Calculated properties

[PET-OMat-S (machine-learned potential)] monoclinic GeO4Sn (P21/c, no. 14), -1% biaxial strain in the (001) plane: energy relative to the unstrained cell = 2.134 meV/atom, mean in-plane stress, positive in tension = -3.135 GPa
[MS2] B2 LaMg (Pm-3m) (remark: doubtful: it includes the strain energy of another functional's geometry): formation energy = -0.13 eV per atom [experiment: formation enthalpy = -24.3 kJ/mol (298 K)]